Computed values

Within r²SCAN+rVV10, KCr2Te4 (R-3m) is found to have an exfoliation energy of 30.9 meV/Å² and an exfoliation energy without the dispersion term of 14.7 meV/Å².